Calculated properties

Si_Ga (next to 1 P and 3 Sb) in Al2Ga4P3Sb3 in #6 (1/8 substitution) was studied in PET-MAD-S 1.6 (machine-learned potential), where its energy of substitution equals 0.74 eV.
Neutral Va_V in RhV3Hf2 in #166 (24-atom supercell, elemental reference states) was studied in PET-OMat-S (machine-learned potential), where its E_f equals 2.37 eV.
Within DFT-PBEsol, Zn_Al in AlCu2BS4 in #82 (1/4 substitution) (remark: doubtful: the moment doesn't fit the electron count, so bands are partly filled on this k-mesh) is found to have a total spin magnetic moment of the cell of 0.752 μ_B and a maximum atom-resolved spin moment of 0.063 μ_B.
Within HSE12s, Pt3Si in #140 is found to have a mean density of states in a window of roughly ±0.4 eV centred on EF of 0.241 states/eV per atom.
Within DFT-HSE06, neutral v_Ag in AgMgCl3 in #148 (40-atom supercell) is found to have a theoretical largest energy gap near the Fermi level of 4.164 eV, a theoretical gap between the highest occupied and lowest unoccupied levels of 0.359 eV, a total spin magnetic moment of the cell of 1 μ_B and a maximum atom-resolved spin moment of 0.301 μ_B.
Cd substituting for Au in ZrAu2Ga in Fm-3m (1 in 16) was studied in TM (remark: doubtful: it includes the strain energy of another functional's geometry), where its energy of substitution equals 0.92 eV.
Within DFT-PBEsol, Al_Zn in ZnIr2Hf in #225 (1/8 substitution) (remark: doubtful) is found to have a mean density of states in a window of roughly ±0.4 eV centred on EF of 0.407 states/eV per atom.
Within HSEsol, a Hg5Mn2(100) slab in #127 (14.6-Å-thick slab) is found to have a mean density of states in a window of roughly ±0.2 eV centred on EF of 0.345 states/eV per atom, a spin polarization P close to the Fermi level of -26.10 % and a maximum atom-resolved spin moment of 4.519 μ_B.
Mo8Rh4Al3Ni in I4/mmm was studied in DFT-HSE06 (remark: doubtful: it includes the strain energy of another functional's geometry), where its ΔH_mix relative to Mo2RhAl (P4/mmm) and Mo2RhNi (P4/mmm) equals -10.73 meV/atom.
Within TM, Ba_La (next to 4 Ga and 10 La) in Ga2FeLa8 in #2 (1/24 substitution) (remark: doubtful: it includes the strain energy of another functional's geometry) is found to have an energy of substitution of 0.53 eV.
Ni3Ag6Sb2 in C2/m was studied in DFT-PBEsol, where its formation energy per atom equals 0.13 eV atom⁻¹.
Within PET-OMat-S (machine-learned potential), Pt19Ir2Rh15 in #2 (distant dopant pair) is found to have an E(pair) − E(isolated defects) of 0.008 eV.